{"compound": "PtZrGe", "space_group": "F-43m", "method": "PBEsol", "density [g/cm³]": 10.36, "mean distance to the nearest neighbour [Å]": 2.654, "lattice constant a [Å]": 6.128, "mean distance from the Zr site to its 4 nearest neighbours [Å]": 2.654}
{"compound": "ordered SnS0.5Te0.5", "space_group": "Pm", "system": "lattice parameters set to Ge2STe values", "method": "PBE", "mean distance to the nearest neighbour [Å]": 2.760, "mean distance from the Sn site to its first shell of neighbours [Å]": 2.719}